Simulation summary

We ran HISS on a-Al2O3/a-SiO2 interface with a nearby oxygen vacancy (1.2 Å deep in a-Al2O3, measured from interface 1) (remark: one site in one model; a metastable level in HSE06; includes a wider rearrangement of the stack; an unsure charge correction; a lower structure may be missing; the same calculation in HSE06 missed its lab check) and found that its E(+2/+1) − EV, with EV of amorphous Al2O3 is 5.20 eV.